Calculated properties

| crystal | system | theory | remark | result |
|---|---|---|---|---|
| atom of cobalt replacing aluminum at the coincidence interface joining the (111) face of Al3Sc to the (0001) face of titanium | most stable site, one solute atom per 0.87 nm², matched at 1:4 surface cells, rotated by 0°, Ti strained by -1.6% and -1.6% | r2SCAN | an idealized interface, with no sites tried inside the Ti | minimum Co-Al distance from the solute 2.77 angstrom; minimum Co-Sc distance from the solute 2.80 angstrom; Hirshfeld spin moment of the Co solute 1.64 Bohr magnetons; atomic volume of the Co solute (Voronoi) 16.1 Å3 |
| Co substituting for Sc at the Σ11 (113)[1-10] symmetric tilt grain boundary in L12 Al3Sc | most stable site, one solute atom per 1.11 nm² | r2SCAN | - | minimum Co-Al distance from the solute 2.42 angstrom; minimum Co-Sc distance from the solute 3.08 angstrom; atoms-in-molecules (AIM) charge of the Co solute atom -2.05 e; Hirshfeld spin moment of the Co solute 1.11 Bohr magnetons; atomic volume of the Co solute (Voronoi) 15.4 Å3 |